Computed values

PBE0 run on Ba₈Sr₂₃IrO₃₂ in Pmmm, No. 47 finished: computed band gap = 2.52 eV